| crystal | symmetry | system | functional | remark | result |
|---|---|---|---|---|---|
| zircon-type HfSiO4 | - | Ni_i defect, in the lowest form on its migration path | r2SCAN meta-GGA | not checked against measurements | lowest principal value of the elastic dipole (positive if it expands the crystal) (charge 0) 6.8 eV; middle principal value of the elastic dipole (positive if it expands the crystal) (charge 0) 10.9 eV; highest principal value of the elastic dipole (positive if it expands the crystal) (charge 0) 12.7 eV |
| SiH2N(CH3)2–H bond-breaking step SiH3N(CH3)2* → SiH2N(CH3)2* + H* on Si-terminated NbSi2(10-12) with 3.9 N(CH3)2 nm⁻² preadsorbed | - | 1.53 nm² cell | optB88-vdW//rev-vdW-DF2 | the same calculation in rev-vdW-DF2 missed its lab check on clean surfaces' barriers; an adsorbed state may be short-lived; the layer rearranges into a higher form than its reference, and a lower one may exist; getting through the layer probably has a higher barrier; no saddle, as the path falls straight to the products | energy of the proposed path's top above the adsorbed reactant 0.19 eV |
| α-cristobalite SiO2(101) with 4.9 F per nm², then modified (added HF: 0.6 per nm²) | - | recoil ejection of H from the surface, kick along the outward normal to the H atom, which has 1 H-O bond to the surface and is outermost, 1.63 nm² cell at 0 K | r²SCAN+rVV10 on r²SCAN geometries | not checked against measurements | frozen-atom removal energy (to take neutral H far away with every atom frozen) 5.59 eV |
| HfZrO4 | Pc | Al on Hf's site next to Si on Hf's site, polar orthorhombic phase, Hf and Zr in alternate (001) planes, charge 0, spin 1/2, about C1 symmetry, nucleus: O with 1 Hf at 2.05 Å, 1 Al at 2.08 Å, 1 Zr at 2.17 Å and 1 O at 2.19 Å, 2.19 Å from the atom with the most spin | PBEsol on HSE06 geometries | a lower, rearranged state exists | isotropic ¹⁷O hyperfine coupling a -58.9 MHz; axial ¹⁷O hyperfine coupling b (A∥ = a + 2b) -48.7 MHz; quadrupole coupling eQVzz/h of ¹⁷O -3.93 MHz; net spin on the atom (in its Voronoi cell) 0.310 electrons |
| the aqueous equilibrium [Ti(H2O)6]³⁺ + C2H6O7P2²⁻ ⇌ [Ti(C2H6O7P2)(H2O)4]⁺ + 2 H2O | - | ligand, in any protonation state: 1-hydroxyethane-1,1-diphosphonate | r²SCAN-D4/SMD//B3LYP-D4 with no outer waters | the same calculation in ωB97M-V/SMD missed its lab check; the method's mean absolute error on like measurements is 10.1 log units | log10 of the binding constant at 25 °C 24.2 |
| the aqueous cleavage of the Si-Ge bond of SiF3-Ge(GeH3)3 (a cluster model of SiGe) by F⁻ | - | 3 further explicit waters, etchant at 1 mol/L, associative path | r²SCAN-D4/SMD//B3LYP-D4 | this method missed its lab check; the change with temperature is unreliable; rough, as its top isn't a saddle; ωB97M-V's barriers for Ge and SiGe are far above those from measured etch rates | log10 of the Eyring rate per bond in s⁻¹ (80 °C, 1 mol/L of etchant) 6.8 |
| reaction Rh(hfac)(CO)2* → Rh(hfac)(CO)* + CO* on Rh(111) precovered with 7.6 O per nm² | - | 1.57 nm² cell, hfac: hexafluoroacetylacetonate | harmonic transition-state theory on optB88-vdW//rev-vdW-DF2 | the same calculation in rev-vdW-DF2 missed its lab check on clean surfaces' barriers; the layer rearranges into a higher form than its reference, and a lower one may exist; the layer has a lower arrangement that the search missed; the search may have missed a lower arrangement of the layer; may be too fast, as any rise to the separated fragments isn't counted | log10 of the forward rate constant in s⁻¹ (200 °C) 7.4; log10 of the forward rate constant in s⁻¹ (300 °C) 8.4; log10 of the forward rate constant in s⁻¹ (400 °C) 9.2 |
| adsorbate-free MgO(100) | - | ordered monolayer of the thiol C12H26S (R-SH → RS* + H*, R = dodecyl, H* on a surface anion), 3.79 molecules per nm², 1 per cell | rev-vdW-DF2 | protons moved, so the layer isn't quite the equation's product | number of gauche bonds in the tails 0 per cell; mean number of bonds to the surface 1 per molecule; bond length from the molecule's S to the surface's Mg 2.83 Å |
| monoclinic HfO2 | P21/c, #14 | (Ca_Hf–F_i) defect complex, net spin 1 μB at charge -2 and 0 μB at charge -3, in a metastable form at charge -3 | r2SCAN meta-GGA | one charge is never the lowest (negative U); the host also self-traps holes; such energies were too low in their lab check | vertical photoionization energy (hole release from charge -2) 3.27 eV |
| reaction Ni(iPr-dad)2(g) + Al(CH3)3(g) + 3/2 H2(g) → NiAl(s) + 2 iPr-dad(g) + 3 CH4(g) | - | iPr-dad: 1,4-diisopropyl-1,4-diazabutadiene | ωB97M-V with measured sublimation enthalpies and rev-vdW-DF2's formation energy of the solid | this method missed its lab check | reaction enthalpy at 298 K -2.83 eV |
| β-Si3N4(0001) (NH2: 6.0 nm⁻², NH: 6.0 nm⁻²) | - | etch step (*N)2(*NH)SiCl + HCl(g) → (*N)(*NH)SiCl2 + *NH (HCl breaking the Si-N back bond (to *N)), 1.50 nm² cell | r²SCAN+rVV10 | this method missed its lab check on barriers; a higher saddle may lie on the way; a proton is already shared or passed in the adsorbed state; the saddle covers only part of the step | activation barrier (from the adsorbed state) 3.09 eV |
| amorphous Ga-Zn-O with Ga:Zn = 1:5 | - | 12 Ga atoms, defect-free, quenched sample 4 | r2SCAN meta-GGA | such values missed their lab check; a learned potential made the glass | mean size of the quadrupole coupling C_Q of ⁷¹Ga (over all) 15.1 MHz |